Simulation summary

amorphous InGaZnO4, Ga atom (with a share of the trapped electrons; neighbours O at 1.84, 1.88 and 1.96 Å; nearest metal Zn at 2.66 Å; 1.52 Å from the defect) at an O vacancy (charge 0; the missing O was bonded to 1 In, 1 Ga and 2 Zn; nearest metals Ga at 1.5 Å, Zn at 1.7 Å, In at 2.3 Å, Zn at 2.6 Å and Zn at 3.3 Å); HSE06 on r2SCAN geometries (remark: such values missed their lab check; a learned potential made the glass); ⁷¹Ga quadrupolar coupling constant C_Q: 17.3 MHz; electric-field-gradient (EFG) asymmetry η: 0.20